Computed values

With PET-MAD-S 1.6 (machine-learned potential), we obtain for Al₈As₃PSb₄ (R3̄m) an elastic Debye temperature of 325.5 K.

Calculations on a neutral Pd-on-Ag antisite (Pd_{Ag}) in AgPdS₄V₂ (P3̄m1) (32-site supercell, all Δμ = 0 relative to the elemental phases) with PET-OMat-S (machine-learned potential) yield a formation energy of -0.3 eV.

With PET-OMat-S (machine-learned potential), we obtain for Cu₃MnNi₃Sc (R3) an energy of mixing from Sc2Ni3Cu3 and Mn2Ni3Cu3 in the R32 structure of 6.613 meV/atom.

With r2SCAN, we obtain for In₄PoRb₄Te₃ (Cm) a mean distance from Po to its 2 nearest neighbours of 3.051 Å and a mean distance from Te to its 2 nearest neighbours of 2.985 Å.

Calculations on a neutral Ti-on-Bi antisite (Ti_{Bi}) in Bi₂CuTi₄ (C2/c) (28-site supercell, all Δμ = 0 relative to the elemental phases) with PBEsol yield a formation energy of 1.6 eV.

Calculations on a substitutional Si impurity at the C site (Si_{C}) in SrCO₃ (strontium carbonate) (Ama2) (1/6 substitution) with r2SCAN yield a lattice constant a of 9.082 Å, a lattice constant b of 6.712 Å, a lattice constant c of 4.603 Å, a mean distance from the doped site to its 3 nearest neighbours of 1.598 Å and a change in volume per atom of -0.174 %.

Calculations on a freestanding sheet of Cl₂Co₂O₃Te (P2₁/m) (1L nanosheet) with N12 yield a largest spin moment on one atom of 2.439 μB.

Calculations on a sheet of ZrSeTe (Cm) (1 layer) with HSEsol (remark: doubtful: this k-mesh is coarse for a metal) yield an ionization potential of 5.2 eV.

With PBEsol, we obtain for a substitutional Fe impurity at the Cu site (Fe_{Cu}) in stannite CZGeS (I4̄2m) (1/10 substitution) a net spin moment of the cell of 3.074 μB and a largest spin moment on one atom of 2.498 μB.

Calculations on the (100) surface of CoFeNi₂Pt₄ (I4/mmm) (7.6 Å thick film) with HSE06 (remark: doubtful: the cells may be in different spin or electronic states, so their differences needn't come from the stated change) yield a net magnetic moment of 1.2 μB per atom.

Calculations on the (010) surface of GaO (gallium(II) oxide) (Immm) (7.9 Å thick film) with HISS yield an ionization potential of 6.2 eV.

Calculations on a neutral V vacancy in MgV2Cl6 (C2/m) (27-atom cell, from the pure elements) with r2SCAN (remark: not the ground state; doubtful: it includes the strain energy of another functional's geometry) yield a formation energy of 2.3 eV.

With r2SCAN, we obtain for a (101̄0)-oriented slab of Mn₄TiZr (approx. thickness 12 Å, Fe instead of the outermost Mn) (remark: doubtful) a net magnetic moment of 0.9 μB per atom.

Calculations on LaNiBi (F-43m) with r²SCAN+rVV10 yield a hole mass (harmonic mean over directions) of 0.180 m_e.

With rMS-RPBEl, we obtain for a neutral S-on-Mo antisite (S_{Mo}) (site 1 of 4) in Mo₂STe₃ (Pmm2) (24 atoms/cell) (remark: doubtful: the moment doesn't fit the electron count, so bands are partly filled on this k-mesh) a net spin moment of the cell of 1.128 μB and a largest spin moment on one atom of 0.831 μB.

Calculations on the (112̄0) surface of CuInPd₂ (P3m1) (4.4 Å thick film) with HSE06 yield a work function of 4.3 eV.

Calculations on the (112̄0) surface of Ge₃SeTe₂ (P3m1) (10.2 Å thick film) with LDA yield an electron affinity of 4.4 eV.

With HISS, we obtain for a (001)-oriented slab of Pb₂O₃ (dilead trioxide) (approx. thickness 9 Å, Si instead of the outermost Pb) an ionization potential of 6.3 eV.

Calculations on a freestanding sheet of Pd₂S₃ (Pmmn) (1L nanosheet) with HSE06+D3 yield a mean distance to the nearest neighbour of 2.229 Å, a height between the outermost atoms of 3.546 Å, a lattice constant a of 5.716 Å and a lattice constant b of 5.810 Å.

Calculations on a (110)-oriented slab of Co₅Pt₄ (around 11 Å thick, {100} surface in the parent cubic setting, substitutional Fe on the outermost Co sites) with PBEsol yield a mean distance to the nearest neighbour of 2.478 Å, a height between the outermost atoms of 9.068 Å and a distance from a replaced site to the nearest atom of the rest of the film of 2.425 Å.

Calculations on the (110) surface of Cu₃InO₂ (Cmce) (9.2 Å thick film) with r2SCAN yield an electron affinity of 3.9 eV.

With HSE06, we obtain for the (100) surface of FeNiTi₄ (Cmmm) (8.4 Å thick film) a density of states within about 0.2 eV of the Fermi level of 0.525 states/eV per atom.

With rMS-RPBEl, we obtain for As substituting for Ga in Nb2GaC MAX phase (P63/mmc) (1 in 8) (remark: doubtful: it includes the strain energy of another functional's geometry) a substitution energy of 0.1 eV.

With optB88-vdW, we obtain for the (100) surface of Ca2Pt2Ge (Fdd2) (9.7 Å film) (remark: doubtful: it includes the strain energy of another functional's geometry) a surface energy of 1.2 J/m².